compound & space group & system & method & remark & result \\
\hline
monoclinic hafnium dioxide & - & C-C pair (C$_{O}$–C$_{O}$), charge -1, spin 1/2, on the O site with 4 Hf at a mean 2.20 Å and the O site with 3 Hf at a mean 2.08 Å, about C1 symmetry, nucleus: Hf with 6 O at 2.07 to 2.27 Å and 1 C at 2.35 Å, 3.7 Å from the atom with the most spin & r²SCAN on HSE06 geometries & - & net spin on the atom (in its Voronoi cell) 0.053 electrons \\
the reaction Mo((CH3)3CN)2(N(CH3)2)2* → Mo(CH3C(CH2)(CH3)N)((CH3)3CN)(N(CH3)2)2* + H* on Mo(110) & - & - & harmonic transition-state theory on rev-vdW-DF2 & this method missed its lab check on barriers & log10 of the forward rate constant in s⁻¹ (200 °C) 6.1; log10 of the forward rate constant in s⁻¹ (300 °C) 7.2; log10 of the forward rate constant in s⁻¹ (400 °C) 8.0; log10 of the backward rate constant in s⁻¹ (300 °C, per site at unit coverages) 2.5; log10 of the reaction probability per collision from the gas (300 °C) 0.0 \\
Pca2_1 HfO$_2$:(La,Al) with 3.12% La and 3.12% Al on the cation sublattice and 1.56% charge-compensating V_O on the O sublattice & - & stress-free, one quasi-random Hf30LaAlO63 cell, lowest unconstrained path found for polarization reversal in 32 formula units & DFT (LDA) & not checked against measurements & switching barrier 35.9 meV per formula unit \\
MoP (molybdenum phosphide) & P$\bar{6}$m2 & isolated [10$\bar{1}$0] nanowire with a diameter of 0.63 nm, made, 12 atoms per repeat, as Mo6P6 & PBEsol on rescaled r²SCAN geometries & not checked against measurements; partly reconstructed from the ideal cut & excess energy over the bulk crystal (0 K) 1.386 eV/atom; excess energy per nominal surface area (0 K) 2.45 J/m² \\
clean (0001) surface of ruthenium & - & O atom (bonded to H and C, and to Ru of the surface) of intact adsorbed iPrOH, coverage 0.99 per nm² & r²SCAN ΔSCF on r²SCAN+rVV10 geometries & - & core-level O 1s binding energy (from the Fermi level, calibrated to one measured line) 532.79 eV \\
dimerized Si(100)-(2×1) with one terminal Si-Cl bond per dimer atom & - & etch step (*Si)2SiCl2 + H2O(g) → (*Si)SiCl2(OH) + *SiH (H2O breaking the Si-Si back bond; once the site has reacted with 1 Cl2), 1.18 nm² cell & rev-vdW-DF2//r²SCAN+rVV10 & r2SCAN+rVV10 missed its lab check on barriers; includes the strain of a crowded layer & activation barrier (from the adsorbed state) 0.24 eV; transition-state energy (relative to the separated reactants) 0.10 eV; reverse barrier 1.48 eV; overall barrier (largest rise from any state to a later one) 0.24 eV \\
B-Ta2O5 & C2/c & K on Ta's site & DD-RSH-CAM & this charge state isn't settled & distance from the K atom to its nearest neighbour, O (charge +4) 2.50 Å; displacement of the K atom from the lattice site (charge +4) 1.00 Å; distance from the K atom to its nearest neighbour, O (charge +1) 2.46 Å; displacement of the K atom from the lattice site (charge +1) 1.21 Å; distance from the K atom to its nearest neighbour, O (charge -1) 2.42 Å; displacement of the K atom from the lattice site (charge -1) 0.88 Å \\
alpha-aluminium oxide & - & Al self-interstitial (Al$_{i}$), charge 0, spin 1/2, about C3 symmetry, nucleus: O with 4 Al at 1.83 to 2.02 Å, 3.67 Å from the atom with the most spin, mean of 3 alike & r²SCAN on HSE06 geometries & the state is in doubt & quadrupole coupling eQVzz/h of ¹⁷O 1.93 MHz; net spin on the atom (in its Voronoi cell) 0.003 electrons \\